Computed values

We ran HSE06 on r2SCAN geometries on the recoil ejection of HfF from the surface of reconstructed clean monoclinic HfO₂(001) after O → 2 F replacement at a density of 2.8 per nm² (kick along the outward normal to the group HfF as a whole with ligands that it shared with its neighbours, which has 4 Hf-O, 1 Hf-F and 1 F-Hf bonds to the surface and whose Hf lies 1.21 Å below the highest atom, 1.06 nm² cell at 0 K) (remark: not checked against measurements) and found that its ΔE for removal of neutral HfF to infinity (all atoms frozen) is 19.91 eV.